First-principles data

formula; space group; system; method; remark; result
ordered Sn0.375Ge0.25Si0.375; No. 156; at 1 GPa; r²SCAN+rVV10; -; electronic density of states near the Fermi level (within about 0.2 eV) 0.150 states/eV per atom
Al7P4Sb3; No. 160; in the Ga7P4Sb3 lattice; DFT (r2SCAN); -; "nearest-neighbor distance averaged over all atoms 2.433 Å; ⟨dNN⟩ (Al site, 4-fold coordination) 2.495 Å"
Lu2PBi; No. 129; -; DFT (PBEsol); without LO-TO splitting; maximum zone-center phonon frequency (no LO-TO splitting) 331 cm-1
MgRhCo2C; No. 123; +1.5% biaxial strain parallel to (001); PBEsol+DMFT; -; "largest screened d-shell local moment in the paramagnetic phase 0.511 Bohr magnetons; maximum instantaneous local moment of a d shell 1.473 Bohr magnetons; quasiparticle mass enhancement factor m*/mb 2.208"
Lu6NiIn2; No. 189; -; DFT (r2SCAN); -; "crystallographic density Dx 9.758 g/cm3; nearest-neighbor distance averaged over all atoms 2.988 Å; lattice constant a 8.477 Å; lattice parameter c 3.659 Å; ⟨dNN⟩ (Ni site, 6-fold coordination) 2.733 Å"
TaW2Mo3Co7; R3m; -; DFT (r2SCAN); -; E_form 0.0 eV atom⁻¹
Gd2MoO6; No. 121; -; PET-OMat-S (machine-learned potential); without LO-TO splitting; maximum zone-center phonon frequency (no LO-TO splitting) 879 cm-1
Ca6SSe3Te2; No. 12; -; DFT (r2SCAN); -; E_form -2.2 eV atom⁻¹
ordered ZnSn0.5Si0.5Bi2; No. 82; -; DFT (PBEsol); -; atomic volume 32 Å³ per atom
ordered BaI1.5Br0.5; No. 164; -; DFT (PBEsol); -; atomic volume 38 Å³ per atom
C16H12Se2; No. 4; -; r²SCAN+D3(BJ); -; calculated band-gap energy 2.6 eV
Cd2Pb; No. 225; -; WC+SOC; -; "electronic density of states near the Fermi level (within about 0.2 eV) 0.299 states/eV per atom; average vF 8.755 10⁵ m/s"